DFT results

- TaNbAsSb [Pmm2]: GGA-PBEsol volume per atom 19 Å³ per atom
- BaHfS3 [R-3c]: r2SCAN+D3(BJ)-ATM (remark: without LO-TO splitting) top zone-centre optical mode 451 1/cm
- Ni$_{6}$Au$_{3}$ZnCu$_{2}$ [C2/m]: r²SCAN (remark: doubtful) highest zone-center phonon frequency of the computed cell 246.3 1/cm, mixing enthalpy with respect to P4/mmm Ni$_{2}$AuZn and P4/mmm Ni$_{2}$AuCu 8.459 meV atom⁻¹
- Ta$_{3}$Cr$_{5}$ [P4/mmm]: HSE06 lowest ω$_{opt}$(Γ) (< 0 if imaginary) 49.14 1/cm
- Mg4AuAl [I422]: LDA E$_{f}$ -0.2 eV/atom
- MgCd$_{2}$HgO$_{4}$ [Cmmm]: SevenNet-l3i5 (machine-learned potential) (remark: doubtful: the cell and its end members may not have kept one structure) mixing enthalpy with respect to Cmmm MgCd$_{3}$O$_{4}$ and Cmmm MgHg$_{3}$O$_{4}$ -7.773 meV atom⁻¹
- Cs$_{4}$Li$_{4}$PoTe$_{3}$ [I4mm]: GGA-PBEsol (remark: without LO-TO splitting) top zone-centre optical mode 306 1/cm
- InB$_{2}$N$_{2}$P [P3m1]: r2SCAN+D3(BJ) E$_{f}$ 0.1 eV/atom
- Pb3SSe2 [C2/c]: r²SCAN (remark: doubtful) direction-averaged hole mass m$_{h}$ (harmonic mean) 0.141 m_e
- AuNi [Pm$\bar{3}$m]: PET-OMat-S (machine-learned potential) (remark: without LO-TO splitting) top zone-centre optical mode 196 1/cm
- SnZr3CGe3 [P3m1]: HSE06 calculated bandgap energy 0.0 eV
- Hf$_{2}$Sn$_{2}$PtS$_{10}$ [P$\bar{3}$m1]: TM (remark: doubtful: it includes the strain energy of another functional's geometry) E$_{f}$ -1.0 eV/atom